Calculated properties

Crystal & Symmetry & System & Functional & Remark & Result \\
\hline
titanium silicocarbide & P6$_3$/mmc, hexagonal & Re substituting for Si & DFT (r2SCAN) & - & q$_{Bader}$(Re) -1.21 e; magnetic moment on the Re atom 0 μB; V$_{rel}$ 5.9 Å^3; d$_{min}$(Re-Ti) 2.75 angstrom; d$_{min}$(Re-Si) 2.75 angstrom \\
amorphous Al2O3 on amorphous InGaZnO4 & - & O atom (bonded to 1 H at 0.98 Å, 1 Zn at 1.96 Å and 1 Ga at 1.99 Å; bonded to the added H; 1.7 Å into the amorphous InGaZnO4 from the interface) at Cu on Ga's site with added H (charge 0; spin moment 1 μB; 1.5 Å into the amorphous InGaZnO4 from the interface) in a stack & PBEsol ΔSCF on HSE06 geometries & atoms' shifts narrowly missed their lab check; one small model of the interface; the mean of any spin-split line; includes a wider rearrangement of the stack & O 1s XPS peak shift toward higher binding energy from the average position inside the amorphous InGaZnO$_4$ before the defect is introduced 1.40 eV \\